Pt2CuZn (space group I4/mmm) by r2SCAN => E_f -0.42 eV/atom
Ba2RhSn (space group R3m) by r2SCAN+rVV10 => E_f -0.50 eV/atom
Ca5Ir3O12 (space group P-62m) by r2SCAN => E_f -2.16 eV/atom
Fe3S (space group I-4) by r2SCAN => E_f -0.08 eV/atom
wurtzite MgSe (space group P63mc) by r2SCAN+rVV10 => E_f -1.45 eV/atom [observed: MgSe (NaCl type (B1), Fm-3m): formation enthalpy = -272 kJ/mol (298 K)]
SrHf0.375Sn0.625O3 (space group I4/mcm), randomly substituted solid solution by r2SCAN (remark: The cell didn't keep the structure that is given, since the atoms of one kind of site moved 0.32 Å together, so its values are those of a distorted form) => E_f -2.92 eV/atom
RuP3 (space group P-1) by r2SCAN => E_f -0.61 eV/atom
Bi2Te1.133Se1.867 (space group R-3m), randomly substituted solid solution by r2SCAN+rVV10 => E_f -0.36 eV/atom
YbBi2 (space group Cmcm) by r2SCAN+rVV10 => E_f -0.65 eV/atom
IrAl0.733Sc0.267 (space group Pm-3m), random alloy by r2SCAN => E_f -1.05 eV/atom
CuGa3P2Se2 (space group P-4m2) by r2SCAN => E_f -0.54 eV/atom
ZnS0.923O0.077 (space group F-43m), random alloy by r2SCAN => E_f -1.01 eV/atom
CuIn0.5Rh0.5O2 (space group R-3m), randomly substituted solid solution by r2SCAN => E_f -1.06 eV/atom
GeSiTe3 (space group P-31m) by r2SCAN+rVV10 => E_f -0.07 eV/atom
GeSeS (space group I-42d), randomly substituted solid solution by r2SCAN+rVV10 => E_f -0.34 eV/atom
orthorhombic lanthanum gallate (space group Pnma) by r2SCAN => E_f -2.97 eV/atom
Nb0.5V0.5Si2 (space group P6222), random alloy by r2SCAN => E_f -0.47 eV/atom
ordered Mg0.25Cd0.75Te (space group P-43m) by r2SCAN+rVV10 => E_f -0.64 eV/atom
Hf2.5Ti2.5Si4 (space group P41212), random alloy by r2SCAN => E_f -0.81 eV/atom
Ta2CN (space group P4/mmm) by r2SCAN => E_f -0.84 eV/atom
ordered CdTe0.75S0.25 (space group Pmm2) by r2SCAN+rVV10 => E_f -0.56 eV/atom
InRhCl6 (space group C2) by r2SCAN+rVV10 => E_f -1.20 eV/atom
LiNbO2 (lithium niobite) (space group P63/mmc) by r2SCAN => E_f -2.61 eV/atom
Fe2O(BO3) (space group P21/c) by r2SCAN+U => E_f -1.99 eV/atom